Calculated properties

Crystal, Symmetry, Functional, Remark, E_f [eV/atom]
Ti₃GeO₈, "P4̄m2, no. 115", DFT (LDA), doubtful: it includes the strain energy of another functional's geometry, -3.0